At the DFT (r2SCAN) level, YCrB4 (Cmmm) shows a root mean square Fermi velocity of 2.25 10⁵ m/s. At the r²SCAN with independent particles and HSE06's gap, at 589 nm level, HfZrO4 (P21/c) shows an optical birefringence at λ = 589 nm (provided ħω is below the direct bandgap) of 0.116 and an index of refraction at λ = 589 nm (if hν is below the direct bandgap) of 2.08. At the DFT (r2SCAN) level, W2B (I4/mcm) shows a net magnetic moment μ of 0.00 μB per atom. At the r²SCAN+rVV10 level, Zr2(CN2)N2 (P-3m1) shows a density of 4.76 g/cm3, an energy above the lowest-energy combination of other phases of -70 meV/atom and a cohesive energy E_c of 6.88 eV/atom.